Simulation summary

Compound & Symmetry & Theory & Result \\
\hline
BaSrAgZn & Amm2 & r2SCAN & imaginary part of the interband dielectric function at 0.5 eV 67; imaginary part of the interband dielectric function at 0.75 eV 52; imaginary part of the interband dielectric function at 1 eV 32; imaginary part of the interband dielectric function at 1.25 eV 22; imaginary part of the interband dielectric function at 1.5 eV 14; imaginary part of the interband dielectric function at 2 eV 6.8 \\
IrRhGe₂ & P2₁/m & r2SCAN & imaginary part of the interband dielectric function at 0.5 eV 21; imaginary part of the interband dielectric function at 0.75 eV 12; imaginary part of the interband dielectric function at 1 eV 9.9; imaginary part of the interband dielectric function at 1.25 eV 10; imaginary part of the interband dielectric function at 1.5 eV 12; imaginary part of the interband dielectric function at 2 eV 15 \\
Au₂PdCa & R-3m & r2SCAN & imaginary part of the interband dielectric function at 0.5 eV 75; imaginary part of the interband dielectric function at 0.75 eV 57; imaginary part of the interband dielectric function at 1 eV 34; imaginary part of the interband dielectric function at 1.25 eV 23; imaginary part of the interband dielectric function at 1.5 eV 19; imaginary part of the interband dielectric function at 2 eV 14 \\
AuY & Pnma & r2SCAN & imaginary part of the interband dielectric function at 3 eV 6.1; imaginary part of the interband dielectric function at 5 eV 5.3 \\
La5Si3O & P63/mcm & r2SCAN & imaginary part of the interband dielectric function at 0.5 eV 20; imaginary part of the interband dielectric function at 0.75 eV 23; imaginary part of the interband dielectric function at 1 eV 21; imaginary part of the interband dielectric function at 1.25 eV 21; imaginary part of the interband dielectric function at 1.5 eV 15; imaginary part of the interband dielectric function at 2 eV 13 \\
ZrAs₂ (zirconium diarsenide) & Pnma & r2SCAN & imaginary part of the interband dielectric function at 0.5 eV 28; imaginary part of the interband dielectric function at 0.75 eV 32; imaginary part of the interband dielectric function at 1 eV 32; imaginary part of the interband dielectric function at 1.25 eV 23; imaginary part of the interband dielectric function at 1.5 eV 21; imaginary part of the interband dielectric function at 2 eV 20 \\
Pt₅Rh₅V₂ & C2/m & r2SCAN & imaginary part of the interband dielectric function at 3 eV 18; imaginary part of the interband dielectric function at 5 eV 5.0 \\
InRh₆Y₅ & Immm & r2SCAN & imaginary part of the interband dielectric function at 0.5 eV 88; imaginary part of the interband dielectric function at 0.75 eV 55; imaginary part of the interband dielectric function at 1 eV 36; imaginary part of the interband dielectric function at 1.25 eV 24; imaginary part of the interband dielectric function at 1.5 eV 17; imaginary part of the interband dielectric function at 2 eV 11 \\
Pt₄RhTa & C2/m & r2SCAN & imaginary part of the interband dielectric function at 3 eV 19; imaginary part of the interband dielectric function at 5 eV 8.8 \\
Al₃Au₄Hf & R-3m & r2SCAN & imaginary part of the interband dielectric function at 0.5 eV 69; imaginary part of the interband dielectric function at 0.75 eV 69; imaginary part of the interband dielectric function at 1 eV 37; imaginary part of the interband dielectric function at 1.25 eV 34; imaginary part of the interband dielectric function at 1.5 eV 30; imaginary part of the interband dielectric function at 2 eV 27 \\
Sc₆NS₅ & C2/m & r2SCAN & imaginary part of the interband dielectric function at 0.5 eV 40; imaginary part of the interband dielectric function at 0.75 eV 32; imaginary part of the interband dielectric function at 1 eV 26; imaginary part of the interband dielectric function at 1.25 eV 14; imaginary part of the interband dielectric function at 1.5 eV 7.5; imaginary part of the interband dielectric function at 2 eV 4.5 \\
Rh₃La & P6₃/mmc & r2SCAN & imaginary part of the interband dielectric function at 0.5 eV 87; imaginary part of the interband dielectric function at 0.75 eV 55; imaginary part of the interband dielectric function at 1 eV 47; imaginary part of the interband dielectric function at 1.25 eV 44; imaginary part of the interband dielectric function at 1.5 eV 43; imaginary part of the interband dielectric function at 2 eV 28 \\
Y₂SbO₂ & I4/mmm & r2SCAN & imaginary part of the interband dielectric function at 3 eV 1.1; imaginary part of the interband dielectric function at 5 eV 9.5 \\
PdSrP & I4₁md & r2SCAN & imaginary part of the interband dielectric function at 3 eV 4.4; imaginary part of the interband dielectric function at 5 eV 4.9 \\
Sr3PtIn3Ge2 & P-62m & r2SCAN & imaginary part of the interband dielectric function at 3 eV 14; imaginary part of the interband dielectric function at 5 eV 5.3 \\
Ga₃Pt₄MgBa₂ & P-4m2 & r2SCAN & imaginary part of the interband dielectric function at 3 eV 8.1; imaginary part of the interband dielectric function at 5 eV 5.2 \\